First-principles data

Calculations on CaPdF4 [I4/mcm] with evGW@r²SCAN yield a computed energy of the lowest unoccupied state relative to the highest occupied state of 6.192 eV.
With PBEsol+DMFT, we obtain for the (010) surface of Co6Al5Ge [Cmmm] (6.0 Å film) a largest long-lived d-shell local moment in the paramagnetic state of 0.222 Bohr magnetons, a largest equal-time local magnetic moment of any d shell of 1.373 Bohr magnetons and a quasi-particle mass in units of the bare band mass of 1.484.
With DFT (PBEsol), we obtain for the (001) surface of perovskite calcium ruthenium trioxide (5.3 Å film) an average DOS within approximately ±0.2 eV of the Fermi level of 0.637 states/eV per atom and a spin polarization near E_F of -17.52 %.
With r²SCAN0, we obtain for a Fe substitutional on Al (FeAl) (site 2 of 2) in In5Al2As7 [No. 1] (1 in 4) a computed widest gap in the density of states around E_F of 1.884 eV, a computed energy of the lowest unoccupied state relative to the highest occupied state of 1.884 eV, a net spin magnetic moment per cell of 5 Bohr magnetons and a largest atomic spin magnetic moment of 3.936 Bohr magnetons.